## tetragonal PtCa2Si2 in P4/mbm
DFT-r2SCAN results
distance between nearest silicon atoms: 2.46 angstrom
NN Pt–Si separation: 2.54 angstrom
NN Ca–Si separation: 2.94 angstrom

## orthorhombic GaK2RbAs2 in Ibam
r²SCAN+rVV10 results
NN Ga–As separation: 2.55 angstrom
NN K–As separation: 3.22 angstrom
distance between nearest rubidium atoms: 3.39 angstrom

## orthorhombic Th3LaN4 in Cmmm
DFT-r2SCAN results
NN Th–N separation: 2.51 angstrom
NN La–N separation: 2.68 angstrom

## Y3Ni in Pnma
DFT-r2SCAN results
NN Y–Ni separation: 2.70 angstrom

## Mg3PtAg2 in P-3m1
DFT-r2SCAN results
NN Mg–Ag separation: 2.73 angstrom
NN Mg–Pt separation: 2.75 angstrom

## rhombohedral ZrZnBi2O6 in R3
DFT-r2SCAN results
NN Zr–O separation: 2.03 angstrom
NN Zn–O separation: 2.04 angstrom
NN Bi–O separation: 2.25 angstrom

## hexagonal MoK6P4 in P63mc
r²SCAN+rVV10 results
NN Mo–P separation: 2.30 angstrom
NN K–P separation: 3.22 angstrom

## tetragonal Zn5IrRh2Mg2 in P4/mbm
DFT-r2SCAN results
NN Rh–Zn separation: 2.50 angstrom
NN Mg–Rh separation: 2.53 angstrom
NN Ir–Zn separation: 2.67 angstrom

## tetragonal InSc2YN in P4/mmm
DFT-r2SCAN results
NN Sc–N separation: 2.25 angstrom
NN Y–N separation: 2.37 angstrom
NN Y–In separation: 3.18 angstrom

## orthorhombic Ga5Pt3Zr2 in Cmc21
DFT-r2SCAN results
NN Pt–Ga separation: 2.50 angstrom
NN Zr–Pt separation: 2.73 angstrom
NN Zr–Ga separation: 2.88 angstrom

## Mg2Co3Ge in R-3m
DFT-r2SCAN results
NN Co–Ge separation: 2.44 angstrom
NN Mg–Co separation: 2.85 angstrom

## orthorhombic Bi2CaS4 in Pnma
r²SCAN+rVV10 results
NN Bi–S separation: 2.67 angstrom
NN Ca–S separation: 2.90 angstrom

## orthorhombic Ir3Mn in Pmmn
DFT-r2SCAN results
NN Mn–Ir separation: 2.67 angstrom

## monoclinic SnPt6Y2 in C2/m
DFT-r2SCAN results
NN Pt–Sn separation: 2.58 angstrom
NN Y–Pt separation: 2.99 angstrom

## tetragonal AuCaSrBa2 in P4/mmm
DFT-r2SCAN results
NN Ca–Au separation: 2.98 angstrom
NN Ba–Au separation: 3.23 angstrom
NN Ba–Sr separation: 4.40 angstrom

## tetragonal ordered TiTa0.5Nb0.5 in P4/mmm
DFT-r2SCAN results
NN Ti–Nb separation: 2.84 angstrom
NN Ti–Ta separation: 2.85 angstrom